Computed values

According to r2SCAN, Sc8Zr2MgZn in I4/mmm has a frequency of the lowest Γ-point optical mode (negative values denote imaginary frequencies) of 80.94 1/cm. At the PBEsol level, BeCu2I4 in I-42m shows an elastic stiffness c13 of 23.64 GPa, an elastic stiffness c33 of 41.78 GPa, an elastic stiffness c44 of 22.13 GPa, a longitudinal wave speed cL in a polycrystal of 2.959 km s⁻¹, a transverse elastic wave velocity in the polycrystal of 1.651 km s⁻¹ and an elastic Debye temperature θD of 179.7 K. According to PBEsol+SOC, PtTe5 in P2/m has an electronic density of states near the Fermi level (within about 0.2 eV) of 0.293 states/eV per atom. According to HSE06, rutile germania in P42/mnm has a calculated bandgap of 3.78 eV. In experiments on GeO2 (P42/mnm), the band gap is 4.68 eV (rutile). According to WC, BeCu2S3SeSn in P1 (pressure: 5 GPa) has a calculated min. direct gap of 0.604 eV. According to PBEsol, Li2MgSiTe4 in I-42m (-1% uniaxial strain parallel to [100]) has a strain energy Es of 0.178 meV per atom and an applied uniaxial stress (σ > 0 for tension) of -0.190 GPa. According to r2SCAN, Cs3VO2S2 in Imm2 (remark: doubtful: it relaxed to a cell whose proportions differ from the given one's by over 8%) has an electron band mass of 2.42 m0. According to PBEsol, BaInO3 in Pm-3m has an atomic volume of 14.9 Å³ per atom.